- Pt2Cu2H (No. 227): r2SCAN volume 12.3 Å³ per atom
- TaNb4Sb2Te2 (No. 8): r²SCAN+rVV10 volume 21.6 Å³ per atom